First-principles data

- fluorinated wurtzite-type ZnO(10-10) (restructured, F-bearing) after a surface HF uptake of 6.0 molecules/nm², 1.34 nm² cell: r2SCAN+rVV10 (remark: a rebuilt layer, which a real surface needn't reach; from a provisional projection) ICOHP before modification, averaged over the intact back bonds to the F and O neighbors of surface Zn that goes on to bind 1 added F -1.93 eV, ⟨ICOHP⟩ after modification (intact back bonds to F and O, surface Zn with 1 added F) -1.72 eV